compound  symmetry  method  remark  net magnetic moment μ [μ_B/atom]
monoclinic Ca₇Mg₁₆BeF₄₈  Cm, monoclinic  r2SCAN0  -  0.00
AlTaO4  C2/m  r2SCAN+rVV10  -  0.00
Ti5Re3OsPd  P4/mmm  DFT (r2SCAN)  -  0.00
tetragonal La₂Y₂O₄TeF₂  I4/mmm, tetragonal  DFT (r2SCAN)  -  0.00
trigonal Al₂TeO₆  P321, trigonal  hybrid DFT (HSE06)  -  0.00
orthorhombic Cd₂TaNbO₇  Imma, orthorhombic  DFT (r2SCAN)  -  0.00
tetragonal CoNi₂OsRh₂IrPt₃  P4mm, tetragonal  DFT (r2SCAN)  the magnetic order is undecided  0.27
TiNiAl2  P4/mmm  r2SCAN+rVV10  -  0.00
cubic Pb₄Os₄O₁₃  F-43m, cubic  DFT (r2SCAN)  -  0.00
monoclinic Li₂PtO₃  C2/m, monoclinic  hybrid DFT (HSE06)  -  0.00
Ba3Ni17Ga10  P-3m1  DFT (r2SCAN)  the magnetic order is undecided  0.00
cubic Mo₃Ni₂₀B₆  Fm-3m, cubic  DFT (PBEsol)  -  0.00
GeS2  P-3c1  vdW-DF-cx  -  0.00
PbZn16Hf15O48  R3  DFT (r2SCAN)  -  0.00
cubic TiO₂  Fd-3m, cubic  DFT (r2SCAN)  -  0.00
Ba3SiO  R-3  r2SCAN+rVV10  the magnetic order is undecided  0.00
cubic Co₂ScAl₃O₈  P4₃32, cubic  r2SCAN+U  -  0.00
Sn2S3  R-3  r2SCAN+rVV10  -  0.00
monoclinic LiAl₅Sb₄Te₂  C2, monoclinic  DFT (r2SCAN)  -  0.00
orthorhombic BeSiN₂  Pbam, orthorhombic  DFT (r2SCAN)  -  0.00
orthorhombic Sr₂NiBi  Pnma, orthorhombic  DFT (PBEsol)  the magnetic order is undecided  0.07
As2Te2S  R-3m  optB86b-vdW  -  0.00
AgMg11Ni12O24  Cm  r2SCAN+U  the magnetic order is undecided  0.10
trigonal KLaMg₃TiSb₂TeO₁₅  P-3, trigonal  DFT (r2SCAN)  -  0.00